Simulation summary

[DFT-PBE] monoclinic Si4Ge2CSn [#8]: excess enthalpy over a mechanical mixture of P3m1 Si4Ge3Sn and P3m1 Si4C3Sn = 67.72 meV per atom